Computed values

Formula & Symmetry & Case & Functional & Remark & E$_{form}$ [eV] \\
\hline
In8P3AsSb4 & Pm & neutral In vacancy (site 3 of 8), 32-atom cell, from the pure elements & OFR2 & doubtful: it includes the strain energy of another functional's geometry & 3.03 \\
As$_4$Ni$_3$PdZr$_3$ & Pm & Pd$_{\mathrm{Ni}}$[0] center (11-fold site), relative to the pure elements, supercell of 33 atoms & TM & doubtful: it includes the strain energy of another functional's geometry & -0.12 \\
In5AlN5As & P3m1 & neutral In interstitial, 36-atom cell, from the pure elements & PBEsol & - & 0.66 \\
Ge$_4$Si$_5$Sn$_3$ & Pm & V$_{\mathrm{Si}}$[0] center (site 4 of 5), relative to the pure elements, supercell of 24 atoms & LDA & doubtful: it includes the strain energy of another functional's geometry & 2.02 \\
ordered Cd$_{0.5}$Hg$_{0.5}$Te & P2$_1$/c & Hg$_{\mathrm{Cd}}$[0] center, relative to the pure elements, supercell of 32 atoms & rVV10 & - & 0.62 \\
NbPd$_6$Zn & P4/mmm & V$_{\mathrm{Pd}}$[0] center (next to 2 Nb, 8 Pd and 2 Zn), relative to the pure elements, supercell of 32 atoms & r2SCAN+rVV10 & - & 2.01 \\
Ag$_2$IrZn$_5$ & C2/m & V$_{\mathrm{Ag}}$[0] center, relative to the pure elements, supercell of 32 atoms & r2SCAN & - & 0.57 \\
Ga3AlNP3 & P3m1 & neutral Al-on-Ga antisite (next to 3 N and 1 P), 32-atom cell, from the pure elements & HSE06 & doubtful: it includes the strain energy of another functional's geometry & -1.14 \\
IrIn2 & Fm-3m & neutral Ir-on-In antisite, 24-atom cell, Ir-rich & r2SCAN-L & doubtful: it includes the strain energy of another functional's geometry & 1.12 \\
Au$_2$Ta$_3$ & I4/mmm & V$_{\mathrm{Au}}$[0] center, supercell of 25 atoms, under tantalum-rich conditions & MACE-MPA-0 (machine-learned potential) & - & 1.38 \\
Mg$_2$Sb$_2$Zn & P3m1 & Mg$_{\mathrm{Zn}}$[0] center, relative to the pure elements, supercell of 45 atoms & r2SCAN & - & -0.76 \\
GaIn$_2$Mg$_7$ & P3m1 & V$_{\mathrm{Ga}}$[0] center, relative to the pure elements, supercell of 70 atoms & PET-MAD-S 1.6 (machine-learned potential) & - & 1.36 \\
Hf$_2$Te$_3$ & R$\bar{3}$ & N$_{\mathrm{i}}$[0] center, supercell of 30 atoms, under tellurium-rich conditions & HSE06 & doubtful: it includes the strain energy of another functional's geometry & -0.52 \\
Np$_3$Se$_4$ & I$\bar{4}$3d & V$_{\mathrm{Np}}$[0] center, supercell of 28 atoms, under neptunium-rich conditions & LDA & doubtful: it includes the strain energy of another functional's geometry & 0.15 \\
CdSn7O8 & Amm2 & neutral Sn vacancy (site 3 of 5), 32-atom cell, from the pure elements & MACE-MPA-0+D3(BJ) (machine-learned potential) & - & 2.37 \\
Pb4SSeTe2 & P2/m & neutral S-on-Te antisite (site 2 of 2), 32-atom cell, from the pure elements & PBEsol & - & -0.21 \\
Al$_2$GaInN$_4$ & C2/m & Ga$_{\mathrm{In}}$[0] center, relative to the pure elements, supercell of 32 atoms & r2SCAN+rVV10+SOC & - & -0.96 \\
Ti5Si3O & P63/mcm & neutral Si vacancy, 36-atom cell, from the pure elements & r2SCAN & - & 3.42 \\
Cs2MgFeC6N6 & Fm-3m & neutral N vacancy, 32-atom cell, from the pure elements & PET-OMat-S (machine-learned potential) & - & 4.29 \\
HfRhRuZr & F$\bar{4}$3m & Zr$_{\mathrm{Hf}}$[0] center, relative to the pure elements, supercell of 32 atoms & PBEsol & - & 0.19 \\
AuIr$_2$Ta$_2$ & P4/mbm & V$_{\mathrm{Au}}$[0] center, relative to the pure elements, supercell of 30 atoms & r2SCAN & - & 1.76 \\
Pt$_2$Se$_{10}$Sn$_2$Ti & - & V$_{\mathrm{Se}}$[0] center (next to 1 Sn and 2 Ti) in a sheet, relative to the pure elements, supercell of 30 atoms & optB88-vdW & doubtful: it includes the strain energy of another functional's geometry & 1.36 \\
BaYSe2F & P4/mmm & neutral Y vacancy, 30-atom cell, from the pure elements & PBEsol & - & 8.49 \\
ordered W$_{0.5}$Mo$_{0.5}$Rh & Pmm2 & Rh$_{\mathrm{Mo}}$[0] center, relative to the pure elements, supercell of 32 atoms & PET-OMAD-S (machine-learned potential) & - & -0.17 \\
C$_7$Hf$_6$Ti & R$\bar{3}$m & V$_{\mathrm{C}}$[0] center (site 1 of 4), relative to the pure elements, supercell of 42 atoms & optB88-vdW & doubtful: it includes the strain energy of another functional's geometry & 1.04 \\
Sr3La4O9 & R3 & neutral Sr-on-La antisite (site 2 of 4), 32-atom cell, from the pure elements & HSE06 & doubtful: it includes the strain energy of another functional's geometry & 4.62 \\
Li$_3$Nb$_4$O$_{12}$Sr & Im$\bar{3}$ & Sr$_{\mathrm{Li}}$[0] center, relative to the pure elements, supercell of 40 atoms & PBEsol & - & -0.68 \\
ordered Mg$_2$In$_{2.5}$Ga$_{0.5}$ & P$\bar{1}$ & V$_{\mathrm{In}}$[0] center (next to 1 Ga, 4 In and 7 Mg), relative to the pure elements, supercell of 30 atoms & SevenNet-l3i5 (machine-learned potential) & - & 0.47 \\
WRhPt14 & P4/mmm & neutral Rh-on-Pt antisite (site 5 of 5), 32-atom cell, from the pure elements & PET-OMat-S (machine-learned potential) & - & -0.04 \\
ordered PtS$_{0.5}$Se$_{1.5}$ & - & V$_{\mathrm{Pt}}$[0] center (next to 2 S and 4 Se) in a sheet, relative to the pure elements, supercell of 24 atoms & PET-OMat-S (machine-learned potential) & - & 3.46 \\
TiMo6Al & C2/m & neutral Mo vacancy (next to 2 Al, 4 Mo and 2 Ti), 24-atom cell, from the pure elements & MS1 & doubtful: it includes the strain energy of another functional's geometry & 2.93 \\
Sc2IrPd3Si4 & P-4m2 & neutral Si-on-Pd antisite (5-fold site), 40-atom cell, from the pure elements & PBEsol & - & 1.56 \\